First-principles data

Formula; Space group; Case; Theory; Change in volume [%]
rhombohedral aluminium antimonide; R-3m; at 6 GPa; r²SCAN; -8.046
rhombohedral Co4PtRh3; R3m; at 5 GPa; r²SCAN; -2.237
rhombohedral SnSi6C2Ge5; R3m; at 3 GPa; r²SCAN; -2.942
tetragonal pentamolybdenum trisilicide; I4/mcm; at 2 GPa; r²SCAN; -0.768
trigonal K2AlF6; P-3m1; at 20 GPa; r²SCAN; -22.86
TlSbTe2; R-3m; at 4.5 GPa; r²SCAN; -10.14
trigonal Au5Ag4Sb; P3m1; at 8 GPa; r²SCAN; -6.680
ZnGa2SiO6; P-6m2; at 8 GPa; r²SCAN+D3(BJ); -5.426
tetragonal TiNb4; I4/m; at 1.5 GPa; r²SCAN; -0.921
tetragonal Ba4Zr3TiO12; P4/mmm; at 4 GPa; r²SCAN; -2.260
rhombohedral Pd3In2Sn3; R-3m; at 5 GPa; r²SCAN; -5.333
tetragonal CuInSn; P4mm; at 2 GPa; PBEsol; -2.817